DFT results

crystal  space group  case  functional  result
MnIn2TiO6  P-6m2  -2% uniaxial strain along [11-20]  LDA  average volume per atom 11.3 Å3/atom
LuNi2Si2  I4/mmm, No. 139  -  WC  density of states within about 0.2 eV of the Fermi energy 0.595 states/eV per atom